At the DFT (PBEsol) level, tetragonal Cu2FCl [P4/mmm] (under 8 GPa) shows a cell volume per atom of 12.3 A^3/atom.
At the DFT (r2SCAN) level, HgZn6O7 [C2/m] (remark: doubtful: it includes the strain energy of another functional's geometry) shows a formation energy of -1.30 eV atom⁻¹.
At the SevenNet-0 (machine-learned potential) level, monoclinic Ag5Zn3 [Pm] shows a cell volume per atom of 16.9 A^3/atom.
According to optB88-vdW, monoclinic ordered PbS0.25Se0.5Te0.25 [Pm] has a calculated minimum direct band gap of 0.672 eV.
At the DFT (PBEsol) level, Sr2ScNbO6 [I4/m] (+3% uniaxial strain along [100], other dimensions held) (remark: doubtful) shows a directionally averaged hole effective mass (harmonic mean) of 2.055 mₑ.
According to DFT (PBEsol), orthorhombic AlScYN3 [Imm2] has a cell volume per atom of 11.4 A^3/atom.
At the DFT (PBEsol) level, orthorhombic TiCaK2O4 [Pmm2] (remark: doubtful: the gap is so narrow that the bands may be inverted) shows a m_e* of 1.10 mₑ.
At the DFT (r2SCAN) level, cubic yttrium(III) phosphide (YP) [Fm-3m] shows an incompressibility of 90 GPa.
According to DFT-LDA, BiAl3O6 [R3] has an elastic stiffness c13 of 91.58 GPa, an elastic stiffness c33 of 330.0 GPa, an elastic stiffness c44 of 87.61 GPa, a Poisson's ratio from the Hill-averaged bulk and shear moduli of 0.274, a v_L (polycrystal) of 7.058 km s⁻¹ and a transverse wave speed c_T in a polycrystalline solid of 3.938 km s⁻¹.
According to DFT (PBE), orthorhombic ZrHf4C2N3 [Imm2] ((001) in-plane biaxial strain of +1.5%) has a cell volume per atom of 12.4 A^3/atom.
At the SevenNet-0 (machine-learned potential) level, orthorhombic vanadium-gallium (V3Ga) [Cmmm] shows a relative energy E_rel (reference: P63/mmc structure) of 8.36 meV per atom.
According to DFT (PBE), cubic RhRu3N [Pm-3m] (remark: without LO-TO splitting) has a highest-frequency Γ mode without LO–TO splitting of 361 cm-1.
At the PET-MAD-S 1.6 (machine-learned potential) level, rhombohedral SnCd3Pt2 [R3m] shows an elastic stiffness c44 of 16.87 GPa.
According to DFT (PBE), tetragonal NiHf4As [P4/mcc] has a calculated k-mesh bandgap (can be wider than the actual bandgap, values under 0.1 eV given as 0) of 0.00 eV.
According to DFT-LDA, rhombohedral ordered Al0.75Ga0.25H3 [R-3m] has a formation energy of -0.08 eV atom⁻¹.
At the MS2 level, CaBe2Ge2-type Pt2SrAs2 (remark: doubtful: it includes the strain energy of another functional's geometry) shows a formation energy of -0.77 eV atom⁻¹.
According to PET-OMAD-S (machine-learned potential), In6PAs5 [P3m1] (+2.4% biaxial strain in the (0001) plane) has a lowest optical phonon frequency at Γ (imaginary shown as negative) of 28.04 cm-1.
According to DFT (PBEsol), Li2GaPTe [P4/mmm] has a D(E) averaged from about 0.2 eV below to about 0.2 eV above E_F of 0.254 states/eV per atom.
At the DFT (PBEsol) level, trigonal ordered Mg0.25Zn0.75O [P3m1] ((0001) in-plane biaxial strain of -1.6%) shows a directionally averaged hole effective mass (harmonic mean) of 0.636 mₑ, an E_strained − E_unstrained of 4.267 meV per atom and a mean in-plane normal stress in the tension-positive convention of -3.496 GPa.
According to DFT-LDA, monoclinic SnGeSi10 [Cm] (remark: doubtful: it includes the strain energy of another functional's geometry) has a formation energy of 0.07 eV atom⁻¹.
According to DFT (PBEsol), monoclinic Mo2W3Ta [Cm] (-2% strain applied along the [010] axis) has a D(E) averaged from about 0.2 eV below to about 0.2 eV above E_F of 0.413 states/eV per atom, an E_strained − E_unstrained of 7.065 meV per atom and a uniaxial normal stress (compression negative) of -6.955 GPa.
At the DFT-LDA level, orthorhombic Zn2MgO3 [Imm2] ((001) in-plane biaxial strain of -0.8%) shows a cell volume per atom of 11.4 A^3/atom.
According to optB88-vdW, monoclinic CuLiO [C2/c] (under 2.5 GPa) has a calculated minimum direct band gap of 0.529 eV.
According to vdW-DF, rhombohedral IrRu [R-3m] (sheared by +3.6% between the [0001] and [1-100] axes) has a D(E) averaged from about 0.2 eV below to about 0.2 eV above E_F of 1.027 states/eV per atom, an average v_F of 6.445 10⁵ m/s, an E_strained − E_unstrained of 10.29 meV per atom and a tangential stress of 6.198 GPa.